Simulation summary

With rVV10, we obtain for monoclinic Al1 In1 Se2 Te1 in No. 8 (+0.8% biaxial strain in the (001) plane) (remark: without LO-TO splitting) a highest zone-center phonon of 291 cm-1.
With PET-OMAD-S (machine-learned potential), we obtain for In2Al2AsBi3 in P-4m2 (remark: without LO-TO splitting) a highest zone-center phonon of 295 cm-1.
Calculations on cubic intermetallic CrFeCoSn in No. 216 with PET-OMat-S (machine-learned potential) (remark: without LO-TO splitting) yield a highest zone-center phonon of 238 cm-1.
With PET-MAD-S 1.6 (machine-learned potential), we obtain for rhombohedral Cu3 S3 Ta1 Te1 in No. 160 (+3.38% shear strain between [0001] and [1-100]) (remark: without LO-TO splitting) a highest zone-center phonon of 417 cm-1.
With SevenNet-0 (machine-learned potential), we obtain for rhombohedral vanadium diboride (VB$_2$) in No. 166 (-0.8% uniaxial strain along [0001]) (remark: without LO-TO splitting) a highest zone-center phonon of 983 cm-1.
With DFT (r2SCAN), we obtain for tetragonal Tl$_2$Se$_5$ (thallium selenide) in No. 87 (remark: without LO-TO splitting) a highest zone-center phonon of 207 cm-1.
With DFT (r2SCAN), we obtain for trigonal CaV$_2$PdO$_8$ (calcium vanadium palladium oxide) in No. 147 (remark: without LO-TO splitting) a highest zone-center phonon of 982 cm-1.
With DFT (r2SCAN), we obtain for rhombohedral intermetallic Pt$_6$SnPb$_5$ in No. 155 (-0.75% biaxial strain in the (0001) plane) (remark: without LO-TO splitting) a highest zone-center phonon of 168 cm-1.
Calculations on tetragonal intermetallic TiIrRhCd in No. 119 (on the lattice of TiIrRhIn) with HSE12 (remark: without LO-TO splitting) yield a highest zone-center phonon of 234 cm-1.
With hybrid DFT (HSE06), we obtain for tetragonal Fr$_2$CuF$_5$ (francium copper fluoride) in No. 123 (remark: without LO-TO splitting) a highest zone-center phonon of 495 cm-1.
Calculations on tetragonal intermetallic TaAu in No. 129 (on the lattice of TaPt) with EAM (force field) (remark: doubtful: it relaxed to a cell whose proportions differ from the given one's by over 8%; without LO-TO splitting) yield a highest zone-center phonon of 150 cm-1.
Calculations on Ga3AlAs2Sb2 in Pmm2 (+1.6% biaxial strain in the (100) plane) with hybrid DFT (HSE06) (remark: without LO-TO splitting) yield a highest zone-center phonon of 352 cm-1.
Calculations on RhCu5 in Cmmm (+3.6% shear strain between [100] and [001]) with DFT (r2SCAN) (remark: without LO-TO splitting) yield a highest zone-center phonon of 263 cm-1.
With hybrid DFT (HSE06), we obtain for NiAs-type scandium monotelluride (+1% uniaxial strain along [1-100]) (remark: without LO-TO splitting) a highest zone-center phonon of 211 cm-1.
Calculations on cubic RbRaF$_6$ (rubidium radium fluoride) in No. 200 (+2% uniaxial strain along [001], other dimensions held) with PET-MAD-S 1.6 (machine-learned potential) (remark: without LO-TO splitting) yield a highest zone-center phonon of 259 cm-1.
Calculations on tetragonal BaRh$_2$As$_2$ (barium rhodium arsenide) in No. 139 (on the lattice of BaRh2P2) with DFT (r2SCAN) (remark: without LO-TO splitting) yield a highest zone-center phonon of 280 cm-1.